ωB97M-V//PBE0-D3(BJ) predicts that the gas-phase reaction Hf(nBu)(NMe2)3 → HfH(NMe2)3 + C4H8 (C4H8: 1-butene) (remark: not checked against measurements) has a reaction enthalpy at 298 K of 110.1 kJ/mol, a Gibbs energy of reaction at 298 K and 1 bar of 59 kJ/mol, a Gibbs energy of reaction at 500 K and 1 bar of 22 kJ/mol and a Gibbs energy of reaction at 700 K and 1 bar of -16 kJ/mol.

PBE0-D3(BJ) predicts that the gas-phase reaction BH2(OSiMe3) → BH + SiMe3(OH) (remark: not checked against measurements) has a reaction enthalpy at 298 K of 509.6 kJ/mol and a reaction entropy at 298 K and 1 bar of 143 J/(mol K).

PBE0-D3(BJ)//ωB97X-D3(BJ) predicts that the gas-phase protolysis MoCl4 + HN(CH3)2 → Mo(N(CH3)2)Cl3 + HCl (remark: the same calculation in ωB97M-V missed its lab check on transition metals' reaction enthalpies) has a reaction enthalpy at 298 K of 10.5 kJ/mol.

PBE0-D3(BJ) gives the gas-phase reaction VO(NMe2)3 → V(O)H(NMe2)2 + MeN=CH2 (remark: not checked against measurements) a reaction enthalpy at 298 K of 184.2 kJ/mol and a reaction entropy at 298 K and 1 bar of 176 J/(mol K).

ωB97M-V//PBE0-D3(BJ) gives the gas-phase reaction HfH4 + H2O → HfH3(OH) + H2 (remark: not checked against measurements) a reaction enthalpy at 298 K of -206.4 kJ/mol, a Gibbs energy of reaction at 298 K and 1 bar of -204 kJ/mol, a Gibbs energy of reaction at 500 K and 1 bar of -203 kJ/mol and a Gibbs energy of reaction at 700 K and 1 bar of -204 kJ/mol.

ωB97M-V//ωB97X-D3(BJ) gives the gas-phase oxidative addition NbCp(CO)3 + SiH4 → NbH(SiH3)Cp(CO)3 (remark: this method missed its lab check on transition metals' reaction enthalpies) a reaction enthalpy at 298 K of -113.9 kJ/mol, a Gibbs energy of reaction at 100 °C and 1 bar of -58.7 kJ/mol, a Gibbs energy of reaction at 200 °C and 1 bar of -44.0 kJ/mol, a Gibbs energy of reaction at 300 °C and 1 bar of -29.5 kJ/mol and a Gibbs energy of reaction at 400 °C and 1 bar of -15.3 kJ/mol.

r2SCAN-D4//ωB97X-D3(BJ) gives the gas-phase reaction between NbI<sub>5</sub> and CH<sub>3</sub> yielding NbI<sub>4</sub> and CH<sub>3</sub>I by abstraction (remark: the same calculation in ωB97M-V missed its lab check on transition metals' reaction enthalpies) a reaction enthalpy at 298 K of -83.0 kJ/mol.

r2SCAN-D4//PBE0-D3(BJ) gives the gas-phase reaction CH3N(CH3)CH2CHNCH3 → CH3N(CH3)CH2CHN + CH3 (remark: not checked against measurements) a reaction enthalpy at 298 K of 274.4 kJ/mol.

ωB97M(2)//PBE0-D3(BJ) predicts that the gas-phase reaction AlH2(hfac) → AlH2 + hfac (hfac: hexafluoroacetylacetonate) (remark: not checked against measurements) has a reaction enthalpy at 298 K of 576.3 kJ/mol.

ωB97M-V//PBE0-D3(BJ) predicts that the gas-phase reaction ZrCl3(NiPr2) → ZrHCl3 + iPrN=CMe2 (remark: not checked against measurements) has a reaction enthalpy at 298 K of 216.1 kJ/mol, a Gibbs energy of reaction at 298 K and 1 bar of 157 kJ/mol, a Gibbs energy of reaction at 500 K and 1 bar of 115 kJ/mol and a Gibbs energy of reaction at 700 K and 1 bar of 74 kJ/mol.

PBE0-D3(BJ) gives the gas-phase reaction GaCl2(O2CH) → GaHCl2 + CO2 (remark: not checked against measurements) a reaction enthalpy at 298 K of 73.3 kJ/mol and a reaction entropy at 298 K and 1 bar of 153 J/(mol K).

PBE0-D3(BJ)//ωB97X-D3(BJ) gives the gas-phase ligand exchange Ru(C2H5)Cp(CO)2 + Si2H6 → RuHCp(CO)2 + CH3CH2SiH2SiH3 (remark: not checked against measurements) a reaction enthalpy at 298 K of -63.9 kJ/mol.

PW6B95-D3(BJ)//ωB97X-D3(BJ) gives the gas-phase oxidative addition CuCl + H2 → CuH2Cl (remark: the same calculation in ωB97M-V missed its lab check on transition metals' reaction enthalpies; a species has a lower, rearranged form; a species is a high-lying triplet, not what would really form) a reaction enthalpy at 298 K of 252.5 kJ/mol.

ωB97M-V//PBE0-D3(BJ) predicts that the gas-phase reaction SbH2(NiPr2) → SbH3 + iPrN=CMe2 (remark: not checked against measurements) has a reaction enthalpy at 298 K of 41.8 kJ/mol, a Gibbs energy of reaction at 298 K and 1 bar of -10 kJ/mol, a Gibbs energy of reaction at 500 K and 1 bar of -44 kJ/mol and a Gibbs energy of reaction at 700 K and 1 bar of -79 kJ/mol.

r2SCAN-D4//PBE0-D3(BJ) predicts that the gas-phase reaction Al(CH3CH(CH2)CH3)2(MeCp) → Al(CH3CH(CH2)CH3)(MeCp) + CH3CH(CH2)CH3 (remark: not checked against measurements) has a reaction enthalpy at 298 K of 278.9 kJ/mol.

PBE0-D3(BJ) predicts that the gas-phase reaction AlH2I → AlHI + H (remark: not checked against measurements) has a reaction enthalpy at 298 K of 323.6 kJ/mol and a reaction entropy at 298 K and 1 bar of 120 J/(mol K).